Computed values

Task: estimate the GGA-PBE result for FeNiO2 (P4/mmm, No. 123).
Answer: density 6.225 g/cm^3, avg. NN distance rNN 2.106 Å, mean interatomic distance between iron and its 6 nearest neighbouring atoms 2.138 Å and mean interatomic distance between nickel and its 6 nearest neighbouring atoms 2.138 Å